DFT results

Calculations on a Ga atom (neighbours O at 1.83, 1.85, 1.85 and 1.94 Å; nearest metal Zn at 2.86 Å; 4.21 Å from the defect) at an O vacancy holding two H (charge +1; as H2; the missing O was bonded to 2 In and 1 Ga; nearest metals In at 2.1 Å, Ga at 2.3 Å, In at 3.0 Å, Ga at 3.7 Å and Ga at 3.8 Å) in amorphous InGaZnO4 with r2SCAN (remark: a learned potential made the glass; it may ionize in a larger cell; this form is never the stable one in HSE06) yield a s-channel spin population in the atom's projector augmented-wave sphere of 0.006 electrons, a p-orbital spin population in the atom's PAW sphere of 0.003 electrons and a d-orbital spin population in the atom's PAW sphere of 0.000 electrons.